First-principles data

Calculations on Co on Zn's site in ZnInGaO4 (space group R3m) (ordered model, charge +1, 4 unpaired electrons, no free-carrier scattering, 1e20 defects/cm³, 300 K, relaxation-time approximation) with r2SCAN + T-matrix and Boltzmann transport (remark: this method missed its lab check on dopants that give free carriers; the defect's scattering is probably a little low; leaves out scattering by the defect's spin or reorientation; the change in the bonds probably reaches beyond the atoms calculated; the real, disordered material conducts heat much less well) yield a phonon frequency at 50% cumulative lattice thermal conductivity of 1.7 THz and a MFP at the 50% point of the phonon thermal conductivity accumulation function of 190 nm.

Calculations on Ir on a lattice site in diamond (C) (charge state -1, free-carrier scattering neglected, defect concentration 1 × 10²⁰ cm⁻³, T = 300 K, RTA) with PBEsol (partly with r2SCAN force constants) + T-matrix and Boltzmann transport (remark: the same calculation in r2SCAN missed its lab check on dopants that give free carriers; from a small supercell, whose images affect the defect strongly; the force constants are rough) yield a phonon frequency at 50% cumulative lattice thermal conductivity of 14 THz and a MFP at the 50% point of the phonon thermal conductivity accumulation function of 82 nm.

Calculations on interstitial As in zinc-blende GaP (space group F-43m) (charge -1, no free-carrier scattering, 1e20 defects/cm³, 300 K, relaxation-time approximation) with HSE06 (partly with r2SCAN force constants) + T-matrix and Boltzmann transport (remark: the same calculation in r2SCAN missed its lab check on dopants that give free carriers; the defect's scattering is probably a little low; from a small supercell, whose images affect the defect strongly) yield a phonon frequency at 50% cumulative lattice thermal conductivity of 1.2 THz and a MFP at the 50% point of the phonon thermal conductivity accumulation function of 290 nm.